Calculations on lithium chloride (100) (Fm-3m)/CaZnF₄(001) (I4₁/a) with r²SCAN+rVV10 yield a work of separation of 0.907 J/m², a shortest distance across of 1.84 Å and an interface dipole of -0.404 eV.